DFT results

bare TiN(100) surface, reaction [C9H15N2]* + Ru(tmm)(CO)3 → [C9H15N2]Ru(tmm)(CO)2* + CO (Ru(tmm)(CO)3 = tricarbonyl(trimethylenemethane)ruthenium) at a full inhibitor layer of 1,3-diisopropylimidazol-2-ylidene (bound by IiPr → C9H15N2* + ½ H2; 1.7 per nm²), in-plane cell area 1.78 nm² by optB88-vdW//r2SCAN+rVV10 (remark: not checked against measurements; from a constrained structure, not a true saddle; its electronic state is in doubt) → ΔE‡ relative to the separated reactants 3.63 eV, ΔE‡ (from the adsorbed state) 4.61 eV
Si(110):H with one Si–H bond per top-layer atom, reaction Si-H* + Si3H8 → Si-SiH2(SiH3)* + SiH4, 1.25 nm² surface unit cell, gas-phase pressure of 10 Pa by transition-state theory on rev-vdW-DF2//r2SCAN+rVV10 (remark: this method missed its lab check on sticking probabilities; with estimated vibrations) → base-10 logarithm of the per-site net rate in s⁻¹ at 150 °C, assuming no competing reactions -24.8, base-10 logarithm of the per-site net rate in s⁻¹ at 250 °C, assuming no competing reactions -20.1, base-10 logarithm of the per-site net rate in s⁻¹ at 350 °C, assuming no competing reactions -17.0, base-10 logarithm of the per-site net rate in s⁻¹ at 450 °C, assuming no competing reactions -14.7
amorphous SiO2 with 4.1 OH per nm², bis(1-dimethylamino-2-propoxo)nickel adsorbed on a full inhibitor layer of (dimethylamino)trimethylsilane (bound by SiMe3(NMe2) + H* → SiC3H9* + C2H7N; 2.8 per nm²), less one molecule per cell,, 1.45 nm² cell by r2SCAN+rVV10 (remark: one patch of a glass that a learned potential made; the slab has a lower form) → d_min(O_molecule–H_surface) 1.52 Å, precursor Ni height above the top non-hydrogen atom of the undisturbed layer 1.3 Å, total Bader charge of the adsorbed molecule 0.08 e
bare Pt(111), reaction C4H9S* + H2 → BuSH + H* at a full inhibitor layer of butanethiol (bound by BuSH → C4H9S* + ½ H2; 5.4 per nm²), 1.67 nm² cell by RPBE//r2SCAN+rVV10 (remark: r2SCAN+rVV10 missed its lab check on layers' densities and losses; a lower path may exist; the reference surface relaxed to a lower form) → ΔE‡ (from the adsorbed state) 1.19 eV, ΔE‡ relative to the separated reactants 1.21 eV, largest barrier from a minimum on the path itself 0.84 eV
amorphous HfO2 with 6.7 OH/nm², reaction [C6H6N]* + HfCpCl3 → Cl* + [C6H6N]Hf(C5H5)Cl2 (HfCpCl3 = trichloro(cyclopentadienyl)hafnium) at a full inhibitor layer of aniline (bound by aniline + OH* → C6H6N* + H2O; 4.2 per nm²), less one molecule per cell,, 1.19 nm² surface unit cell, gas-phase pressure of 10 Pa by transition-state theory on HSE06-D3(BJ)//r2SCAN+rVV10 (remark: not checked against measurements; from a constrained structure, not a true saddle; one patch of a glass that a learned potential made; with estimated vibrations) → E_a(from adsorbed state, 250 °C) in the Arrhenius rate law 0.89 eV, log10 of the rate constant from the adsorbed state in s⁻¹ at 250 °C 3.4, log10 of the fraction of impinging molecules that react at 250 °C -6.6
pristine NiSi(010) in the Pnma setting, where b is the smallest lattice parameter, reaction MoO2Cl2 → MoO2Cl* + Cl* at a full inhibitor layer of butanethiol (bound by BuSH → C4H9S* + H*; 4.4 per nm²), less one molecule per cell,, 1.13 nm² surface unit cell, gas-phase pressure of 10 Pa by transition-state theory on rev-vdW-DF2//r2SCAN+rVV10 (remark: not checked against measurements; from a constrained structure, not a true saddle; the reference layer relaxed to a lower form; the slab has a lower form; the top may be a constrained point on the way into the layer; with estimated vibrations) → base-10 logarithm of the per-site net rate in s⁻¹ at 250 °C, assuming no competing reactions 1.5, base-10 logarithm of the per-site net rate in s⁻¹ at 400 °C, assuming no competing reactions 1.1, base-10 logarithm of the per-site net rate in s⁻¹ at 550 °C, assuming no competing reactions -0.5
bare Ru(0001), reaction Ru(tmm)(CO)3 → C7H5O3Ru* + H* (by C-H scission; Ru(tmm)(CO)3 = tricarbonyl(trimethylenemethane)ruthenium) at a full inhibitor layer of diethyl disulfide (bound by Et2S2 → 2 C2H5S*; 2.5 per nm²), 1.57 nm² cell, gas at 10 Pa by transition-state theory on r2SCAN+rVV10 (remark: not checked against measurements; an unconfirmed saddle; assumes that the H is carried off; the inhibitors move aside, over an unknown barrier; with estimated vibrations) → base-10 logarithm of the per-site net rate in s⁻¹ at 150 °C, assuming no competing reactions -8.5, base-10 logarithm of the per-site net rate in s⁻¹ at 250 °C, assuming no competing reactions -7.1, base-10 logarithm of the per-site net rate in s⁻¹ at 350 °C, assuming no competing reactions -6.2
amorphous MoO3 with 4.1 OH per nm² (a model of molybdenum's native oxide), HfCl4 adsorbed on a full inhibitor layer of pyridine (bound by pyridine → C5H4N* + H*; 2.0 per nm²), less one molecule per cell,, 1.46 nm² cell, gas at 10 Pa by transition-state theory on optB88-vdW//r2SCAN+rVV10 (remark: not checked against measurements; a better pose may have been missed; one patch of a glass that a learned potential made; with estimated vibrations) → lg θ_eq for molecular adsorption at 250 °C, with no reactions considered 0.0
distorted bare cubic TaN(100) surface, reaction MoCl5 → MoCl4* + Cl* at a full inhibitor layer of bis(dimethylamino)dimethylsilane (bound by SiMe2(NMe2)2 → SiC4H12N* + C2H6N*; 1.3 per nm²), 1.54 nm² surface unit cell, gas-phase pressure of 10 Pa by transition-state theory on rev-vdW-DF2//r2SCAN+rVV10 (remark: not checked against measurements; its electronic state is in doubt; the ideal slab's distortion is peculiar to this cell; with estimated vibrations) → E_a(from adsorbed state, 400 °C) in the Arrhenius rate law 1.35 eV, log10 of the rate constant from the adsorbed state in s⁻¹ at 400 °C 3.1, log10 of the backward rate constant (s⁻¹) at 400 °C 8.0, log10 of the forward rate per site in s⁻¹ at 400 °C, ignoring the reverse reaction 3.0
Mo(110)(2×1)-O with O at θ = 0.5 in threefold hollows compared to a-SiO2 with 4.1 OH per nm², initial uptake of tetrakis(ethylmethylamido)hafnium with no inhibitor, gas-phase precursor at a pressure of 10 Pa by transition-state theory on rev-vdW-DF2//r2SCAN+rVV10 (no better than guessing on published processes) (remark: this method missed its lab check on sticking probabilities; first steps on ideal surfaces, not a film's selectivity; one patch of a glass that a learned potential made; the slab has a lower form; this approach missed its lab check on selectivity; uptake on O-covered Mo may be too high; uptake on SiO2 may be too high) → log₁₀ of the ratio of uptake rates, O-covered Mo to SiO2, at 150 °C 0.0, log₁₀ of the ratio of uptake rates, O-covered Mo to SiO2, at 250 °C 0.0, log₁₀ of the ratio of uptake rates, O-covered Mo to SiO2, at 350 °C 0.0
amorphous Al2O3 with 7.2 OH/nm², reaction O-H* + AlMe2(OiPr) → O-AlMe(OiPr)* + CH4 (AlMe2(OiPr) = isopropoxodimethylaluminium) at a full inhibitor layer of (dimethylamino)trimethylsilane (bound by SiMe3(NMe2) + H* → SiC3H9* + C2H7N; 2.7 per nm²), 1.11 nm² surface unit cell, gas-phase pressure of 10 Pa by transition-state theory on HSE06-D3(BJ)//r2SCAN+rVV10 (remark: not checked against measurements; one patch of a glass that a learned potential made; the slab has a lower form; with estimated vibrations) → log10 of the rate constant from the adsorbed state in s⁻¹ at 250 °C -1.4
W(110) (clean surface), reaction C6H6N* + NH3 → aniline + NH2* at a full inhibitor layer of aniline (bound by aniline → C6H6N* + ½ H2; 2.7 per nm²), in-plane cell area 1.48 nm² by r2SCAN+rVV10 → d_TS(H–N) of the bond formed in the reaction 1.21 Å, d_TS(N–H) of the bond cleaved in the reaction 1.37 Å, N-W interatomic distance at the TS geometry (shorter of two bonds broken in the reaction) 2.20 Å, nitrogen–tungsten distance in the transition state for the longer of the two such bonds broken in the reaction 3.37 Å, smallest of the 11 scissile carbon–tungsten bond distances at the transition state 2.17 Å, longest carbon–tungsten distance in the transition state among the 11 such bonds broken in the reaction 3.11 Å
hydroxylated monoclinic ZrO2(-111), with 4.5 bridging OH per nm², carrying the product of O-H* + MoO2(acac)2 → O-MoO2(acac)* + Hacac, reaction MoO2(acac)* + H2 → MoHO(OH)(acac)*, in-plane cell area 1.33 nm² by optB88-vdW//r2SCAN+rVV10 (remark: not checked against measurements) → ΔE‡ (from the adsorbed state) 1.52 eV, ΔE‡ relative to the separated reactants 1.35 eV, energy change of reaction from isolated reactants to adsorbed products 0.51 eV
Cu(111) (clean surface), reaction CCTBA → Co2(CO)5(C6H10)* + CO* (CCTBA = dicobalt hexacarbonyl tert-butylacetylene) at a full inhibitor layer of aniline (bound by aniline → C6H6N* + ½ H2; 5.4 per nm²), less one molecule per cell,, in-plane cell area 1.48 nm² by optB88-vdW//r2SCAN+rVV10 (remark: not checked against measurements; a higher saddle may lie on the way; a surface atom is drawn up, over an unknown barrier; an unconfirmed saddle) → ΔE‡ relative to the separated reactants 1.90 eV, ΔE‡ (from the adsorbed state) 2.96 eV
β-Si3N4(0001) with 6.0 OH and 6.0 NH per nm², carrying the product of Ru(chd)(CO)3 → Ru(chd)(CO)2* + CO, H2 adsorbed, in-plane cell area 1.50 nm² by optB88-vdW//r2SCAN+rVV10 (remark: not checked against measurements; the reference surface relaxed to a lower form; the slab has a lower form) → E_ads of the molecule (negative = bound) -0.10 eV
amorphous WO3 slab with a surface OH density of 4.1 per nm², modeling the native oxide on tungsten, reaction O-[C6H11]* + Hf(NMe2)4 → O-Hf(NMe2)3* + [C6H11]NMe2 (Hf(NMe2)4 = tetrakis(dimethylamido)hafnium) at a full inhibitor layer of 3-hexyne (bound by hexyne + H* → C6H11*; 2.7 per nm²), in-plane cell area 1.46 nm² by HSE06-D3(BJ)//r2SCAN+rVV10 (remark: not checked against measurements; a surface atom is drawn up, over an unknown barrier; one patch of a glass that a learned potential made) → energy change of reaction from isolated reactants to adsorbed products -0.13 eV, energy of the separated products relative to the separated reactants -0.85 eV